Computed values

gaseous Si(SiMe3)F3 (name: trifluoro(trimethylsilyl)silane) was studied in G0W0@ωB97X-D3(BJ)//ωB97X-D3(BJ), where its binding energy of occupied level 1 (counted from the highest, with levels of like energy grouped) equals 10.8 eV, its binding energy of occupied level 2 (counted from the highest, with levels of like energy grouped) equals 11.6 eV, its binding energy of occupied level 3 (counted from the highest, with levels of like energy grouped) equals 14.1 eV, its binding energy of occupied level 4 (counted from the highest, with levels of like energy grouped) equals 14.3 eV, its binding energy of occupied level 5 (counted from the highest, with levels of like energy grouped) equals 14.9 eV and its binding energy of occupied level 6 (counted from the highest, with levels of like energy grouped) equals 15.1 eV.

interstitial Li in amorphous TiB2 (relaxation started from the biggest holes in the network, averaged over sites) was studied in r2SCAN (remark: not checked against measurements; a learned potential made the glass; the glass settled further at some sites), where its solution energy (against bulk Li) equals -0.29 eV.

Within LDA, polar orthorhombic (Pca21) HfO2 with Gd on 6.25% of the cation sites and compensating vacancies on 1.56% of the O sites (Hf30Gd2O63 SQS supercell, one configuration, matched to the polar phase's (111) plane at -3% biaxial strain, own lowest-energy orientation) (remark: not checked against measurements) is found to have a shortest edge of the pseudocubic cell of 4.968 Å, a middle edge of the pseudocubic cell of 5.004 Å and a longest edge of the pseudocubic cell of 5.131 Å.

the gas-phase dissociation ZnMe(NMe2)⁺ → ZnMe + NMe2⁺ (rearranged) was studied in ωB97M-V//ωB97X-D3(BJ) (remark: not checked against measurements; a structure keeps a stray imaginary mode), where its dissociation energy at 0 K equals 1.37 eV.

gaseous GeMe2(vinyl) (name: dimethyl(vinyl)germanium) was studied in G0W0@ωB97X-D3(BJ)//ωB97X-D3(BJ) (remark: not checked against measurements), where its binding energy of occupied level 13 (counted from the highest, with levels of like energy grouped) equals 22.1 eV, its binding energy of occupied level 14 (counted from the highest, with levels of like energy grouped) equals 22.6 eV and its binding energy of occupied level 15 (counted from the highest, with levels of like energy grouped) equals 24.0 eV.

An ordered alloy with B on 1 of 4 Al sites in AlN (space group P63mc) (wurtzite structure, neutral Al3BN4 cell of symmetry Cm, B fills whole (0001) planes, in shear on (10-10) along [-12-10], other stresses relaxed) was studied in PBEsol (remark: the cell distorts with no load, and only one orientation of that was followed; B has broken a bond, so the cell is no longer wurtzite), where its true shear stress (at 1.4% shear strain) equals 1.17 GPa, its true shear stress (at 3.5% shear strain) equals 2.87 GPa, its true shear stress (at 7% shear strain) equals 5.49 GPa, its true shear stress (at 10.5% shear strain) equals 7.67 GPa, its true shear stress (at 14% shear strain) equals 9.23 GPa and its true shear stress (at 17.5% shear strain) equals 10.1 GPa.

An O atom (bonded to 3 Ga at 1.83 to 1.89 Å) in amorphous Ga2O3 (defect-free, quenched sample 7) was studied in LAK on r2SCAN geometries (remark: such values missed their lab check; a learned potential made the glass), where its quadrupole coupling C_Q of ¹⁷O equals 4.65 MHz.

Within ωB97X-D3(BJ), the vapor-phase ligand metathesis of WH2Br3 with SiH4 giving WH3Br2 and SiH3Br is found to have a W-Br distance (reacting bond in the first reactant) of 2.41 Å, a W-Br Mayer bond order (reacting bond in the first reactant) of 1.13, a Hirshfeld charge on the W in the first reactant of 0.35 e, a Si-H distance (reacting bond in the second reactant) of 1.48 Å, a Si-H Mayer bond order (reacting bond in the second reactant) of 0.96 and a Hirshfeld charge on the Si in the second reactant of 0.29 e.

Within PBEsol, polar orthorhombic (Pca21) ZrO2 with Sc on 12.5% of the cation sites and W on 6.25% of the cation sites (stress-free, one quasi-random Zr26Sc4W2O64 cell) is found to have a mean static permittivity (at fixed strain) of 27.5, a static permittivity along the long axis a (at fixed strain) of 22.9, a static permittivity along b (at fixed strain) of 30.3 and a static permittivity along the polar axis c (at fixed strain) of 29.4.

Within HSE06, a dangling bond on a Ga atom bonded to three N, with O added, near the interface of SiO2 on the polar orientations of Al0.25Ga0.75N (Al0.25Ga0.75N side of interface 1 with SiO2 (Al0.25Ga0.75N(0001), metal polarity), distance 0.6 Å) (remark: one site in one model; the site was built around H, so may be tight; a lower structure may be missing; the passivant doesn't stay bonded at the defect; the defect moves or rebonds away from this site; not checked against measurements) is found to have a binding energy (positive if bound) relative to a free O atom (charge +1 before and after) of 2.54 eV and a binding energy (positive if bound) relative to a free O atom (Fermi level at the VBM of Al0.25Ga0.75N) of 2.54 eV.

B on C's site next to vanadium (V, which isn't a vacancy) on Si's site in 4H-SiC (space group P63mc) (in its lowest form at each charge) was studied in HSE06 (remark: the pair may not be bound; not checked against measurements), where its transition level above valence band (-1/-2) equals 2.89 eV, its pressure coefficient of the transition level's height above the valence band (-1/-2) equals 16 meV/GPa and its pressure coefficient of the transition level's depth below the conduction band (-1/-2) equals -14 meV/GPa.

Within RPBE on rescaled rev-vdW-DF2 geometries, tetragonal MoSi2(110) (Mo/Si-terminated) with N in a subsurface interstitial site (least tightly bound of 3 adsorbed N per cell (5.6 per nm²), incorporated at its most favorable site 2.15 to 4.3 Å into the slab, with the others kept on the surface) (remark: the same calculation in rev-vdW-DF2 missed its lab check on pure metals) is found to have an energy relative to N on the surface of 2.86 eV.

Within PBEsol on HSE06 geometries, the In–Ni complex (In_Si–Ni_i) in diamond cubic Si (space group Fd-3m, #227) (charge 0, spin 1/2, about Cs symmetry, nucleus: Si with 3 Si at 2.33 to 2.35 Å, 1 Ni at 2.35 Å and 1 In at 2.68 Å, 2.35 Å from the atom with the most spin, mean of 2 alike) is found to have a net spin on the atom (in its Voronoi cell) of 0.085 electrons.

The reaction Se-Se + H2S → Se-SH + H-Se of one molecule with one Se-Se bond in amorphous phase of GeSe2 (at one 2.36 Å bond picked as typical, with the attacked Se bonded to 1 Ge and 1 Se, and the leaving Se to 1 Se and 1 Ge at an angle of 101° to the bond) was studied in rev-vdW-DF2 on r2SCAN+rVV10 geometries (remark: not checked against measurements; a learned potential made the glass), where its energy of the molecule beside the bond before it reacts (relative to the free gas and the empty glass) equals -0.34 eV.

Within r2SCAN+rVV10//rev-vdW-DF2, the step in which adsorbed MoOCl4 and adsorbed SiCl3 react to give adsorbed MoOCl3 and adsorbed SiCl4 on Si-terminated Mo5Si3(110) (remark: this method puts whole depositions too far uphill; a bond is so stretched that an adsorbate may be little more than its pieces) is found to have a reaction energy (each species adsorbed separately) of 0.34 eV.

C trapped at a vacancy of Ru in Ru2Al3 (space group I4/mmm) was studied in PBEsol on rescaled r2SCAN geometries (remark: not checked against measurements), where its log10 of the vacancies per host atom needed to trap half of the C (100 °C) equals -7.3, its log10 of the vacancies per host atom needed to trap half of the C (400 °C) equals -4.3 and its log10 of the vacancies per host atom needed to trap half of the C (800 °C) equals -2.9.